RPBE ΔSCF on r²SCAN+rVV10 geometries predicts that a surface Co atom (bonded to 9 Co, and to F of the adsorbate; 0.1 Å above the adsorbate-free surface's top heavy atom; one of 7 alike) beside reacted SF6 (split into F4S (on Co) and 2 × F (on Co)) on bare Co(0001) (coverage 1.19 per nm²) (remark: its lab check passed, but had no case like this; its calibration, in a metal, may not carry over; other products may be lower; about the mean of a spin-split line) has a core-level Co 2p3/2 binding energy (from the Fermi level, calibrated to one measured line) of 778.10 eV. RPBE ΔSCF on r²SCAN+rVV10 geometries gives a surface Co atom (bonded to 7 Si, and to C of the adsorbate; 0.4 Å below the adsorbate-free surface's top heavy atom) beside reacted CF3COOH (split into OH (on Co and Si) and C2F3O (on Co and Si)) on CoSi2(111) (bare, Si-Co-Si termination) (adsorption density 0.91 nm⁻²) (remark: its lab check passed, but had no case like this; its calibration, in a metal, may not carry over; other products may be lower) a core-level Co 2p3/2 binding energy (from the Fermi level, calibrated to one measured line) of 779.05 eV.